KLaZr2O6 (potassium lanthanum zirconium oxide) (Amm2) by PBE (remark: doubtful) -> electron effective mass 0.83 m_e
InGa3S4 (P3m1) by rev-vdW-DF2 -> hole mass (harmonic mean over directions) 0.315 m_e
B2 ruthenium monoaluminide, at 6 GPa by PBEsol -> density of states within about 0.2 eV of the Fermi level 0.761 states/eV per atom, mean Fermi velocity 5.760 10⁵ m/s
RuNiGe2 (ruthenium nickel germanide) (P2_1/m), +2.4% biaxial strain in the (001) plane by PBE -> density of states within about 0.2 eV of the Fermi level 0.415 states/eV per atom